With HISS, we obtain for ordered Mg0.5Cd0.5Te [P4/mmm, #123] a θD from elastic constants of 244.9 K.
Calculations on Sr2ZrTiO6 [C2/m, #12] with r²SCAN yield a θD from elastic constants of 508.4 K.
Calculations on BaIn2O4 [I4/mmm, #139] with r2SCAN+D3(BJ) yield a θD from elastic constants of 370.4 K.
With vdW-DF2, we obtain for Al6N5Sb [R3] a θD from elastic constants of 631.9 K.